Calculated properties

We ran r²SCAN on HSE06 geometries on the B_Si-F_i complex in 4H-SiC (4H polytype, charge -1, spin 1/2, on the quasi-cubic site of Si, about C1 symmetry, nucleus: C with 3 Si at 1.80 to 1.83 Å and 1 F at 1.90 Å, with the most spin) (remark: this charge is never the stable one; in a test radical the isotropic part was over 25% off the all-electron value) and found that its carbon-13 contact hyperfine coupling is 120 MHz and its b(¹³C) (where A∥ = a + 2b) is 59.8 MHz.
When Y_C in cubic diamond (C) (charge 0, spin 1/2, about Cs symmetry, nucleus: C with 4 C at 1.51 to 1.56 Å, 2.19 Å from the atom with the most spin, mean of 2 alike) is calculated with r²SCAN on HSE06 geometries (remark: in a test radical the isotropic part was over 25% off the all-electron value), the carbon-13 contact hyperfine coupling is 30.1 MHz and the b(¹³C) (where A∥ = a + 2b) is 3.00 MHz.